Simulation summary

With r2SCAN+rVV10, we obtain for one Cu atom coadsorbed with 0.25 monolayer of S on Ru(0001) (remark: the added element's arrangement is assumed) a d(ad–Ru), shortest, most stable site of 2.50 Å, an elevation above the unadsorbed surface's outermost atom at the energetically lowest site of 0.34 Å, a net atomic charge from Bader analysis at the most stable site of 0.27 e and an adatom spin moment magnitude (Hirshfeld) at the preferred adsorption site of 0.00 Bohr magnetons.